Relaxed structures from a DFT study of the gas-phase ligand exchange GeCl3CH3 + Al(CH3)3 → GeCl2(CH3)2 + Al(CH3)2Cl

They can include metastable forms and fragments. Learned potentials proposed many of the starting structures.

The products' complex (1 Al, 4 C, 3 Cl, 1 Ge and 12 H atoms, singlet), relaxed in ωB97X-D3(BJ):
21
pbc="F F F"
C -0.492 0.876 2.899
H -0.505 0.006 3.57
H -1.437 0.942 2.347
H -0.338 1.788 3.495
Ge 0.972 0.69 1.672
Cl -1.881 0.825 -0.408
Cl 2.745 0.298 2.821
Cl 0.708 -1.267 0.649
Al -0.798 -0.841 -1.267
C -1.767 -2.527 -1.256
H -2.538 -2.541 -2.046
H -1.1 -3.386 -1.438
H -2.283 -2.696 -0.296
C 1.425 2.002 0.346
H 0.564 2.201 -0.303
H 1.725 2.924 0.866
H 2.272 1.634 -0.248
C 0.487 -0.312 -2.631
H 1.206 -1.122 -2.845
H 1.065 0.582 -2.349
H -0.029 -0.076 -3.578

The reactants' complex (1 Al, 4 C, 3 Cl, 1 Ge and 12 H atoms, singlet), relaxed in ωB97X-D3(BJ):
21
pbc="F F F"
C -2.013 1.177 -1.311
H -2.179 0.251 -1.877
H -2.767 1.927 -1.586
H -2.06 0.968 -0.235
Ge -0.288 1.877 -1.753
Cl 1.277 0.41 -1.457
Cl 0.257 3.582 -0.624
Cl -0.142 2.384 -3.809
Al 0.639 -0.839 0.767
C 2.412 -1.659 0.927
H 2.652 -2.315 0.072
H 3.219 -0.911 1.011
H 2.466 -2.289 1.833
C -0.833 -1.946 0.076
H -1.83 -1.479 0.13
H -0.891 -2.88 0.665
H -0.662 -2.256 -0.97
C 0.24 0.758 1.843
H -0.677 1.306 1.571
H 1.071 1.484 1.833
H 0.109 0.448 2.896
